Simulation summary

bimolecular oxidative-addition reaction between Pt(CH₂CHCH₂)₂(g) and N₂H₄(g) producing Pt(CH₂CHCH₂)₂(NH₂)₂(g) by r²SCAN-D4//ωB97X-D3(BJ) (remark: the same calculation in ωB97M-V missed its lab check on transition metals' reaction enthalpies; a species has a lower, rearranged form) → ΔHr(T = 298 K) -0.6 kJ mol⁻¹
additional lithium atom in the amorphous TiSi₂O₆ matrix, net charge +1, mean of the cells by r²SCAN+rVV10 on r²SCAN geometries (remark: not checked against measurements; a learned potential made the glass) → ΔE‡ for 10 Å migration from the lowest-energy site 0.78 eV
monoclinic ZrO₂, Ca–Si complex (CaZr–SiZr), charge -1, spin 1/2, about C1 symmetry, nucleus: O with 1 Si at 1.69 Å, 1 Zr at 2.16 Å and 1 Ca at 2.61 Å, 2.13 Å from the atom with the most spin by HSE06 (remark: this charge is never the stable one) → PAW-sphere p spin population of the atom 0.271 electrons
gaseous 1,2,4,5-C6H2F4, name: 1,2,4,5-tetrafluorobenzene by G0W0@ωB97X-D3(BJ)//ωB97X-D3(BJ) → binding energy of occupied level 13 counted down from the HOMO, degenerate levels counted once 18.4 eV, binding energy of occupied level 14 counted down from the HOMO, degenerate levels counted once 19.3 eV, binding energy of occupied level 15 counted down from the HOMO, degenerate levels counted once 19.4 eV, binding energy of occupied level 16 counted down from the HOMO, degenerate levels counted once 19.8 eV